Calculated properties

formula & space group & method & result \\
\hline
SrHf₄S₈ & R-3m & r²SCAN & plasma frequency 2.94 eV; rms Fermi velocity 5.03 ×10⁵ m/s; resistivity times mean free path 29.3 ×10⁻¹⁶ Ω m²; lowest plasma frequency 0.94 eV; highest plasma frequency 3.54 eV; resistivity times mean free path along best axis 20.3 ×10⁻¹⁶ Ω m² \\
Y₃Mg₃PtCuAu & P-6 & r²SCAN & plasma frequency 4.01 eV; rms Fermi velocity 4.16 ×10⁵ m/s; resistivity times mean free path 13.9 ×10⁻¹⁶ Ω m²; lowest plasma frequency 3.43 eV; highest plasma frequency 4.99 eV; resistivity times mean free path along best axis 8.86 ×10⁻¹⁶ Ω m² \\
Cr₂FeNi & Pmmm & r²SCAN & plasma frequency 3.82 eV; rms Fermi velocity 3.42 ×10⁵ m/s; resistivity times mean free path 12.8 ×10⁻¹⁶ Ω m²; lowest plasma frequency 3.43 eV; highest plasma frequency 4.34 eV; resistivity times mean free path along best axis 9.43 ×10⁻¹⁶ Ω m² \\
CaCu₂Au₁₀ & Fmmm & r²SCAN & plasma frequency 5.37 eV; rms Fermi velocity 8.70 ×10⁵ m/s; resistivity times mean free path 15.9 ×10⁻¹⁶ Ω m²; lowest plasma frequency 5.21 eV; highest plasma frequency 5.60 eV; resistivity times mean free path along best axis 15.3 ×10⁻¹⁶ Ω m² \\
PtAu2Ga6 & Immm & r²SCAN & plasma frequency 7.23 eV; rms Fermi velocity 9.65 ×10⁵ m/s; resistivity times mean free path 10.4 ×10⁻¹⁶ Ω m²; lowest plasma frequency 7.06 eV; highest plasma frequency 7.42 eV; resistivity times mean free path along best axis 9.87 ×10⁻¹⁶ Ω m² \\
BiCu₂S₃ & Fdd2 & r²SCAN & plasma frequency 1.75 eV; rms Fermi velocity 1.93 ×10⁵ m/s; resistivity times mean free path 34.7 ×10⁻¹⁶ Ω m²; lowest plasma frequency 1.25 eV; highest plasma frequency 2.10 eV; resistivity times mean free path along best axis 26.3 ×10⁻¹⁶ Ω m² \\
RhPdP & P4/nmm & r²SCAN & plasma frequency 2.97 eV; rms Fermi velocity 5.25 ×10⁵ m/s; resistivity times mean free path 32.1 ×10⁻¹⁶ Ω m²; lowest plasma frequency 2.96 eV; highest plasma frequency 2.97 eV; resistivity times mean free path along best axis 29.9 ×10⁻¹⁶ Ω m² \\
BaIn₂Sn₄ & Cmmm & r²SCAN & plasma frequency 5.17 eV; rms Fermi velocity 8.86 ×10⁵ m/s; resistivity times mean free path 17.3 ×10⁻¹⁶ Ω m²; lowest plasma frequency 3.18 eV; highest plasma frequency 6.03 eV; resistivity times mean free path along best axis 13.3 ×10⁻¹⁶ Ω m² \\
NdRh2B2C & I4/mmm & r²SCAN & plasma frequency 4.61 eV; rms Fermi velocity 5.64 ×10⁵ m/s; resistivity times mean free path 14.2 ×10⁻¹⁶ Ω m²; lowest plasma frequency 4.26 eV; highest plasma frequency 4.77 eV; resistivity times mean free path along best axis 13.3 ×10⁻¹⁶ Ω m² \\
Ni2ZrTe3 & P21/m & r²SCAN+rVV10 & plasma frequency 2.22 eV; rms Fermi velocity 2.56 ×10⁵ m/s; resistivity times mean free path 28.9 ×10⁻¹⁶ Ω m²; lowest plasma frequency 1.13 eV; highest plasma frequency 3.18 eV; resistivity times mean free path along best axis 14.8 ×10⁻¹⁶ Ω m² \\
Ni₃Zn₂Ge & P-3m1 & r²SCAN & plasma frequency 6.49 eV; rms Fermi velocity 6.28 ×10⁵ m/s; resistivity times mean free path 7.49 ×10⁻¹⁶ Ω m²; lowest plasma frequency 6.33 eV; highest plasma frequency 6.57 eV; resistivity times mean free path along best axis 7.19 ×10⁻¹⁶ Ω m² \\
YPd₁₂Bi₃ & P4/mmm & r²SCAN & plasma frequency 2.83 eV; rms Fermi velocity 3.08 ×10⁵ m/s; resistivity times mean free path 21.7 ×10⁻¹⁶ Ω m²; lowest plasma frequency 1.47 eV; highest plasma frequency 3.31 eV; resistivity times mean free path along best axis 16.2 ×10⁻¹⁶ Ω m² \\
NiPdVSe₄ & Imma & r²SCAN & plasma frequency 2.46 eV; rms Fermi velocity 3.31 ×10⁵ m/s; resistivity times mean free path 29.7 ×10⁻¹⁶ Ω m²; lowest plasma frequency 2.30 eV; highest plasma frequency 2.66 eV; resistivity times mean free path along best axis 24.4 ×10⁻¹⁶ Ω m² \\
Y2AuC & P63/mmc & r²SCAN & plasma frequency 2.67 eV; rms Fermi velocity 2.95 ×10⁵ m/s; resistivity times mean free path 22.6 ×10⁻¹⁶ Ω m²; lowest plasma frequency 2.05 eV; highest plasma frequency 2.92 eV; resistivity times mean free path along best axis 19.6 ×10⁻¹⁶ Ω m² \\
PtGe₄ & P4/nbm & r²SCAN & plasma frequency 5.43 eV; rms Fermi velocity 7.06 ×10⁵ m/s; resistivity times mean free path 12.9 ×10⁻¹⁶ Ω m²; lowest plasma frequency 5.31 eV; highest plasma frequency 5.64 eV; resistivity times mean free path along best axis 11.7 ×10⁻¹⁶ Ω m² \\
Na5CeO4 & C2/m & r²SCAN+U & plasma frequency 1.55 eV; rms Fermi velocity 4.44 ×10⁵ m/s; resistivity times mean free path 91.3 ×10⁻¹⁶ Ω m²; lowest plasma frequency 0.25 eV; highest plasma frequency 2.61 eV; resistivity times mean free path along best axis 32.1 ×10⁻¹⁶ Ω m² \\
SrPd4Ge12 & Im-3 & r²SCAN & plasma frequency 3.37 eV; rms Fermi velocity 4.14 ×10⁵ m/s; resistivity times mean free path 19.7 ×10⁻¹⁶ Ω m² \\
AgMn₃I₈ & C2/m & r²SCAN+U+rVV10 & plasma frequency 0.97 eV; rms Fermi velocity 1.93 ×10⁵ m/s; resistivity times mean free path 114 ×10⁻¹⁶ Ω m²; lowest plasma frequency 0.71 eV; highest plasma frequency 1.10 eV; resistivity times mean free path along best axis 90.3 ×10⁻¹⁶ Ω m² \\
ordered Mg₀.₈Zn₀.₂ & I4/m & r²SCAN & plasma frequency 7.56 eV; rms Fermi velocity 11.0 ×10⁵ m/s; resistivity times mean free path 9.99 ×10⁻¹⁶ Ω m²; lowest plasma frequency 6.98 eV; highest plasma frequency 8.61 eV; resistivity times mean free path along best axis 8.16 ×10⁻¹⁶ Ω m² \\
AgGaSn₂ & P4/mmm & r²SCAN & plasma frequency 8.44 eV; rms Fermi velocity 12.6 ×10⁵ m/s; resistivity times mean free path 9.19 ×10⁻¹⁶ Ω m²; lowest plasma frequency 6.62 eV; highest plasma frequency 9.21 eV; resistivity times mean free path along best axis 7.89 ×10⁻¹⁶ Ω m² \\
AgAu₆Zn₂ & C2/m & r²SCAN & plasma frequency 7.73 eV; rms Fermi velocity 12.1 ×10⁵ m/s; resistivity times mean free path 10.3 ×10⁻¹⁶ Ω m²; lowest plasma frequency 6.94 eV; highest plasma frequency 8.18 eV; resistivity times mean free path along best axis 9.28 ×10⁻¹⁶ Ω m² \\
CoNb₄C₂S₄ & P2/m & r²SCAN & plasma frequency 1.96 eV; rms Fermi velocity 2.86 ×10⁵ m/s; resistivity times mean free path 40.8 ×10⁻¹⁶ Ω m²; lowest plasma frequency 1.07 eV; highest plasma frequency 2.39 eV; resistivity times mean free path along best axis 28.2 ×10⁻¹⁶ Ω m² \\
VRu₂Pd & P4/mmm & r²SCAN & plasma frequency 6.07 eV; rms Fermi velocity 4.78 ×10⁵ m/s; resistivity times mean free path 7.16 ×10⁻¹⁶ Ω m²; lowest plasma frequency 5.71 eV; highest plasma frequency 6.24 eV; resistivity times mean free path along best axis 6.87 ×10⁻¹⁶ Ω m² \\
Sc₄Cu₃Zn & Pmmm & r²SCAN & plasma frequency 4.77 eV; rms Fermi velocity 4.81 ×10⁵ m/s; resistivity times mean free path 10.8 ×10⁻¹⁶ Ω m²; lowest plasma frequency 4.63 eV; highest plasma frequency 4.96 eV; resistivity times mean free path along best axis 9.82 ×10⁻¹⁶ Ω m² \\
Ir₅Zn₂GaB₂ & P4/mbm & r²SCAN & plasma frequency 4.46 eV; rms Fermi velocity 6.28 ×10⁵ m/s; resistivity times mean free path 17.2 ×10⁻¹⁶ Ω m²; lowest plasma frequency 3.54 eV; highest plasma frequency 5.88 eV; resistivity times mean free path along best axis 10.3 ×10⁻¹⁶ Ω m² \\
LaMgPt₂Ga₂ & P-3m1 & r²SCAN & plasma frequency 5.10 eV; rms Fermi velocity 5.87 ×10⁵ m/s; resistivity times mean free path 12.3 ×10⁻¹⁶ Ω m²; lowest plasma frequency 3.04 eV; highest plasma frequency 5.86 eV; resistivity times mean free path along best axis 9.78 ×10⁻¹⁶ Ω m² \\
Ti₂FeIr₂CuAl₂ & P-4m2 & r²SCAN & plasma frequency 3.45 eV; rms Fermi velocity 3.65 ×10⁵ m/s; resistivity times mean free path 15.9 ×10⁻¹⁶ Ω m²; lowest plasma frequency 3.33 eV; highest plasma frequency 3.50 eV; resistivity times mean free path along best axis 15.4 ×10⁻¹⁶ Ω m² \\
Y₂Al & Pnma & r²SCAN & plasma frequency 2.34 eV; rms Fermi velocity 2.72 ×10⁵ m/s; resistivity times mean free path 25.4 ×10⁻¹⁶ Ω m²; lowest plasma frequency 2.09 eV; highest plasma frequency 2.55 eV; resistivity times mean free path along best axis 22.1 ×10⁻¹⁶ Ω m² \\
SrLaZnGa & F-43m & r²SCAN & plasma frequency 3.03 eV; rms Fermi velocity 4.67 ×10⁵ m/s; resistivity times mean free path 29.6 ×10⁻¹⁶ Ω m² \\
Mn₂CoGaN & C2/m & r²SCAN & plasma frequency 2.08 eV; rms Fermi velocity 2.52 ×10⁵ m/s; resistivity times mean free path 30.6 ×10⁻¹⁶ Ω m²; lowest plasma frequency 1.79 eV; highest plasma frequency 2.40 eV; resistivity times mean free path along best axis 23.5 ×10⁻¹⁶ Ω m² \\
CaAgGe2 & Pnma & r²SCAN & plasma frequency 3.32 eV; rms Fermi velocity 5.93 ×10⁵ m/s; resistivity times mean free path 28.4 ×10⁻¹⁶ Ω m²; lowest plasma frequency 2.03 eV; highest plasma frequency 4.43 eV; resistivity times mean free path along best axis 16.8 ×10⁻¹⁶ Ω m² \\
HfMn₅Al₇ & Imm2 & r²SCAN & plasma frequency 1.57 eV; rms Fermi velocity 1.62 ×10⁵ m/s; resistivity times mean free path 35.4 ×10⁻¹⁶ Ω m²; lowest plasma frequency 1.48 eV; highest plasma frequency 1.70 eV; resistivity times mean free path along best axis 31.4 ×10⁻¹⁶ Ω m² \\